an O vacancy with added N near the interface of amorphous SiO2 on amorphous InGaZnO4, 3.1 Å into the amorphous InGaZnO4 from interface 2 by TASK (remark: one site in one model; a metastable level in HSE06; the defect moves or rebonds away from this site; includes a wider rearrangement of the stack; an unsure charge correction; its depth differs with its charge; the same calculation in HSE06 missed its lab check) -> (+4/+3) charge transition level above the a-InGaZnO4 VBM 1.07 eV